the N/Ir(111) penetration TS (the most weakly bound atom of an adsorbed layer of 5.2 N atoms/nm² (3 per cell), with the others left on the surface, between its most stable site on the surface and that up to 2.15 Å deep) was studied in rev-vdW-DF2, where its height of N above the clean surface's top atoms equals 0.14 Å, its distance from N to the nearest Ir equals 1.86 Å, its distance from N to the nearest other N of the layer equals 3.22 Å and its Bader charge of N equals -0.83 e.